[HSE06 hybrid DFT] V_O with added F near the a-Al2O3/a-InGaZn4O7 interface, at a depth of 6.4 Å in amorphous InGaZn4O7 from interface 1 (remark: one site in one model; a lower structure may be missing; not checked against measurements): binding energy relative to interstitial F 7.0 Å into amorphous InGaZn4O7, bound positive, Fermi level at the amorphous InGaZn4O7 valence band edge = 1.40 eV